We ran a mean-field microkinetic model on r2SCAN+rVV10//rev-vdW-DF2 (worse than guessing on published processes) on the thermal ALD process for MoSi2 with Mo(C6H6)2 as the first precursor and SiH3Cl as the second reactant on Si-terminated tetragonal MoSi2(112) (doses: 10 Pa for 2 s then 100 Pa for 10 s, with 5 s purges) (remark: this model missed its lab check; the model has no sink for the precursor's carbon, so any that stays limits growth; some by-products' volatility is assumed; saturation is unsure, as dense layers rebuild the surface; no growth of MoSi2; that may be false, as this functional puts deposition too far uphill; the lack of growth may be false, as a ligand can't leave in the model) and found that its net Mo growth per cycle (200 °C) is 0.00 atoms/nm² and its net Si growth per cycle (200 °C) is 0.00 atoms/nm². We ran a mean-field microkinetic model on rev-vdW-DF2 (worse than guessing on published processes) on Mo-on-Mo(110) thermal ALD with NH3 dosed after Mo((CH3)3CN)2(N(CH3)2)2 (doses: 10 Pa for 2 s then 100 Pa for 10 s, with 5 s purges) (remark: this model missed its lab check; the model has no sink for the precursor's carbon, so any that stays limits growth; saturation is unsure, as dense layers rebuild the surface; no growth of Mo, with solid C favoured; that may be false, as this functional puts deposition too far uphill; not yet steady) and found that its net Mo growth per cycle (100 °C) is 0.00 atoms/nm².